Simulation summary

1. In-site W with added H close to the a-Al<sub>2</sub>O<sub>3</sub>/a-In<sub>3</sub>GaZn<sub>2</sub>O<sub>8</sub> interface, 0.3 Å into the amorphous In3GaZn2O8 from interface 1: DFT (r2SCAN) (remark: one site in one model; one charge is only metastable; the glass itself may hold the carrier; the same calculation in HSE06 missed its lab check) thermodynamic charge-state transition energy (+4/+3) measured from the valence band top of amorphous In<sub>3</sub>GaZn<sub>2</sub>O<sub>8</sub> 1.80 eV, thermodynamic charge-state transition energy (+4/+2) measured from the valence band top of amorphous In<sub>3</sub>GaZn<sub>2</sub>O<sub>8</sub> 1.53 eV, thermodynamic charge-state transition energy (+3/+2) measured from the valence band top of amorphous In<sub>3</sub>GaZn<sub>2</sub>O<sub>8</sub> 1.25 eV